Computed values

Au5Al2 (C2/c) | WC | density of states within about 0.4 eV of the Fermi energy 0.271 states/eV per atom